First-principles data

Q: What does CHGNet 0.3.0 (machine-learned potential) give for CdZn3O4 (P-4m2)?
A: The mean atomic volume is 13.5 Å³/atom.